Formula & Case & Method & Remark & Result \\
\hline
RuAl(110) with 4.0 F per nm² on its terrace & etch step *RuF2 + *F → RuF3(g) (the Ru is an adatom, and takes F from the terrace), 1.00 nm² cell & rev-vdW-DF2//r2SCAN+rVV10 & not checked against measurements; a structure isn't fully relaxed; its electronic state is in doubt; r2SCAN+rVV10's magnetism here may be an artefact; the open-shell product is less sure & energy of reaction with the products at infinite separation 5.34 eV; E$_{des}$ of the gaseous product 4.47 eV; product desorption energy, starting from its lowest-energy adsorption mode found 5.26 eV \\
AlClI$_{2}$* → AlI$_{2}$* + Cl* on Al/Cu-terminated θ-CuAl$_{2}$(101) & - & RPBE//rev-vdW-DF2 & this method puts whole depositions too far uphill & ΔE$_{rxn}$ (species adsorbed separately) 0.05 eV \\